Task: estimate the DFT-PBEsol result for the point defect Ga_Zn (site 2 of 2) in tetragonal MnTe4Zn3 (space group P-42m) (1 out of 12) (remark: doubtful: the moment doesn't fit the electron count, so bands are partly filled on this k-mesh).
Answer: net spin moment of the cell 0.607 μB and largest spin moment on one atom 4.174 μB

Task: estimate the BEEF-vdW result for the point defect Hg_In in orthorhombic Gd3InO6 (space group Cmc2_1) (1 out of 4).
Answer: net spin moment of the cell 83 μB and largest spin moment on one atom 6.752 μB

Q: What does r2SCAN+rVV10 give for the point defect V_S (q = 0) (site 2 of 2) in rhombohedral Pb4S3Se (space group R-3m) (32 atoms per supercell)?
A: The net spin moment of the cell is 0.000 μB and the largest spin moment on one atom is 0.000 μB.

Q: What does BEEF-vdW give for the point defect H_i (q = 0) in orthorhombic PbSr3Te4 (space group Pmmm) (32 atoms per supercell)?
A: The net spin moment of the cell is 1 μB and the largest spin moment on one atom is 0.183 μB.

Q: What does HSE06+D3(BJ) give for the point defect Tl_Cd (site 1 of 5) in monoclinic Cd5STe4 (space group Cm) (1 out of 15) (remark: doubtful)?
A: The net spin moment of the cell is 0.500 μB and the largest spin moment on one atom is 0.112 μB.

Q: What does DSH give for the point defect V_Ga (q = 0) (site 2 of 2) in orthorhombic Ga3In2N5 (space group Imm2) (30 atoms per supercell)?
A: The net spin moment of the cell is 3 μB and the largest spin moment on one atom is 0.624 μB.

Task: estimate the DFT-PBEsol result for a neutral Ge vacancy (site 1 of 4) in SiGe (space group R3) (48-atom cell) (remark: doubtful).
Answer: net spin moment of the cell 0.178 μB and largest spin moment on one atom 0.014 μB

Q: What does DFT-PBEsol give for Ga substituting for V in wolframite-type InVO4 (space group P2/c) (1 in 4)?
A: The net spin moment of the cell is 2 μB and the largest spin moment on one atom is 0.315 μB.